Calculated properties

Task: estimate the PBEsol on r²SCAN+rVV10 geometries result for an antipolar Pbca ZrO2 (100) slab in vacuum (6 cation layers) (indexed on a 10.1 × 5.3 × 5.1 Å cell, at +3% biaxial strain, bare) (remark: not checked against measurements; it may have no barrier to the lower form; only metastable).
Answer: E_surf (mean of both faces, relative to the equally strained crystal) 1.53 J/m2, total energy minus that of the strain-free bulk P21/c structure 576.3 meV per cation and absolute difference in E_vac between the top and bottom surfaces 0.00 eV